Computed values

DFT-PBEsol predicts that Cd5SSe3Te (R3m) (at 2 GPa) (remark: without LO-TO splitting) has a highest phonon wavenumber at q = 0 (without LO–TO splitting) of 286 cm-1.

HSE06+D3(BJ) predicts that rhombohedral GeSbSe3 (R-3, #148) has a formation energy from the elements of -0.27 eV/atom.

RS-DDH predicts that tetragonal Pb4CaTe5 (I4/mmm, #139) has a calculated E_g (direct) of 1.264 eV.

DFT-HSE06 predicts that orthorhombic In4PNSb2 (Amm2, #38) has a volume of 26.9 Å³ per atom.

DFT-r2SCAN gives CaCu2 (Imma) a volumetric mass density of 5.088 g/cm³, a mean nearest-neighbor separation of 2.648 Å, an a-axis lattice constant of 4.297 Å, a lattice parameter b of 6.985 Å, a c-axis lattice parameter of 7.272 Å and a ⟨d⟩ from the Cu site to its 4 NNs of 2.528 Å.

DFT-PBEsol predicts that tetragonal Ag2CuTaTe4 (P-42m, #111) (at 3 gigapascals) has a volume of 26.5 Å³ per atom.

DFT-r2SCAN predicts that trigonal ordered Rb0.5K0.5CdP (P-3m1, #164) has an electron effective mass m* of 0.08 m0.

DFT-PBEsol gives monoclinic Cs4Bi3SbN4 (Cm, #8) (remark: doubtful: the cell isn't fully relaxed) a bulk modulus B of 11 GPa.

DFT-HSE06 gives orthorhombic B3NP2 (Imm2, #44) (+3.6% strain applied along the [001] axis) a calculated E_g (direct) of 2.016 eV.

DFT-HSE06 gives orthorhombic TaGe (Cmcm, #63) (remark: doubtful) a Fermi velocity averaged over the Fermi surface of 4.399 10⁵ m/s.

DFT-HSE06 gives monoclinic ordered Ta0.5Nb0.5GeSi (C2/m, #12) a density of states within about 0.2 eV of the Fermi energy of 0.239 states/eV per atom.

DFT-HSE06 gives A15 V3As a volume of 12.8 Å³ per atom.

mBEEF gives hexagonal Na3Ca3P2Sb (P-62m, #189) a volume of 24.6 Å³ per atom.

DFT-PBEsol predicts that tetragonal BaSr2Zn (P4mm, #99) (remark: doubtful) has a Fermi velocity averaged over the Fermi surface of 2.873 10⁵ m/s.

SevenNet-l3i5 (machine-learned potential) gives ilmenite-type sodium manganese trichloride (biaxially strained by -1.5% in the (11-20) plane) an E(ε) − E(0) of 1.521 meV/atom and a half-trace of the in-plane stress tensor (compression negative) of -0.691 GPa.

PET-OMAD-S (machine-learned potential) predicts that rhombohedral Sc3In3YN7 (R3m, #160) has a G_VRH of 100.0 GPa, a modulus of elasticity (Hill average) of 253.3 GPa, an elastic stiffness constant C11 of 344.1 GPa, an elastic stiffness constant C12 of 112.2 GPa, an elastic stiffness constant C13 of 94.41 GPa and an elastic stiffness constant C33 of 332.4 GPa.